Computed values

compound & case & method & remark & result \\
\hline
host In-O bond close to the interface of an amorphous Al2O3 film on amorphous In3GaZn2O8 & 1.7 Å into the amorphous In3GaZn2O8 from interface 1, total charge 0, reaction: In-O + H2 → In-H + H-O & HISS + transition-state theory with a kT/h prefactor & one path at one site in one model; not checked against measurements & log10 of the ZPE-corrected forward rate constant in s⁻¹ at 125 °C 6.7; log10 of the ZPE-corrected forward rate constant in s⁻¹ at 400 °C 9.4 \\
an N dangling bond (backed by three Ga) near the interface of Si3N4 on the polar faces of GaN & 0.9 Å into the GaN from interface 2, the N face, (000-1), of GaN against Si3N4, total charge 0, reaction: N• + H2 → N-H + H & HSE06 + transition-state theory with a kT/h prefactor & one path at one site in one model; the released atom ends up bonded, not free; an end point may not be fully relaxed; more than one step, with one saddle converged; not checked against measurements & log10 of the ZPE-corrected forward rate constant in s⁻¹ at 125 °C 10.6; log10 of the ZPE-corrected forward rate constant in s⁻¹ at 400 °C 11.8 \\
threefold-coordinated C atom on a top-layer Si site (three C neighbors, one dangling bond) near the polar 4H-SiC/SiO2 interface in model 4 & 0.9 Å into the 4H-SiC from interface 1, the Si face, (0001), of 4H-SiC against SiO2, total charge 0, reaction: C• + H2 → C-H + H & r²SCAN + transition-state theory with a kT/h prefactor & one path at one site in one model; the same calculation in HSE06 missed its lab check & log10 of the ZPE-corrected forward rate constant in s⁻¹ at 125 °C 7.1; log10 of the ZPE-corrected forward rate constant in s⁻¹ at 400 °C 9.7 \\
near-interface Si dangling bond (back bonds: 2 Si, 1 O) in a HfO2/SiO2/Si(001) stack & 0.5 Å into the Si from interface 4, the lower (001) face of Si against SiO2, total charge 0, reaction: Si-H → bare Si + H in a nearby bond & HSE06 + transition-state theory with a kT/h prefactor & one path at one site in one model; the bonds that change differ from those named; this method missed its lab check & log10 of the ZPE-corrected forward rate constant in s⁻¹ at 125 °C -22.4; log10 of the ZPE-corrected forward rate constant in s⁻¹ at 400 °C -7.8; log10 of the backward rate constant in s⁻¹, including ZPE correction, at 125 °C 1.6; log10 of the backward rate constant in s⁻¹, including ZPE correction, at 400 °C 6.4 \\
a regular In-O bond near the interface of amorphous SiO2 on amorphous InGaZnO4 (model 2) & 0.4 Å into the amorphous SiO2 from interface 1, total charge 0, reaction: In-O + HF → In-F + H-O & HISS + transition-state theory with a kT/h prefactor & one path at one site in one model; the bonds that change differ from those named; not checked against measurements & log10 of the ZPE-corrected forward rate constant in s⁻¹ at 125 °C -6.8; log10 of the ZPE-corrected forward rate constant in s⁻¹ at 400 °C 1.5 \\
a regular Al-O bond near the interface of amorphous Al2O3 on bixbyite In2O3(001) & 0.4 Å into the amorphous Al2O3 from interface 1, total charge 0, reaction: Al-O + H2O → Al-OH + H-O & r²SCAN+rVV10 + transition-state theory with a kT/h prefactor & one path at one site in one model; the bonds that change differ from those named; not checked against measurements & log10 of the ZPE-corrected forward rate constant in s⁻¹ at 125 °C -1.7; log10 of the ZPE-corrected forward rate constant in s⁻¹ at 400 °C 4.5; log10 of the backward rate constant in s⁻¹, including ZPE correction, at 125 °C 2.1; log10 of the backward rate constant in s⁻¹, including ZPE correction, at 400 °C 6.7 \\
regular Ge-Ge bond near the nitrided GeO2/Ge(001) interface & 1.1 Å into the Ge from interface 2, total charge 0, reaction: Ge-Ge + H2 → Ge-H + H-Ge & r²SCAN+rVV10 + transition-state theory with a kT/h prefactor & one path at one site in one model; not checked against measurements & log10 of the ZPE-corrected forward rate constant in s⁻¹ at 125 °C -18.6; log10 of the ZPE-corrected forward rate constant in s⁻¹ at 400 °C -5.5; log10 of the backward rate constant in s⁻¹, including ZPE correction, at 125 °C -8.0; log10 of the backward rate constant in s⁻¹, including ZPE correction, at 400 °C 0.8 \\
an O vacancy near the interface of SiO2 on Si(001) (model 2) & 5.0 Å into the amorphous SiO2 from interface 1, total charge 0, reaction: Si-Si + H2O → Si-OH + H-Si & r²SCAN + transition-state theory with a kT/h prefactor & one path at one site in one model; may include a change elsewhere in the stack; not checked against measurements & log10 of the ZPE-corrected forward rate constant in s⁻¹ at 125 °C -3.3; log10 of the ZPE-corrected forward rate constant in s⁻¹ at 400 °C 3.6; log10 of the backward rate constant in s⁻¹, including ZPE correction, at 125 °C -25.1; log10 of the backward rate constant in s⁻¹, including ZPE correction, at 400 °C -9.3 \\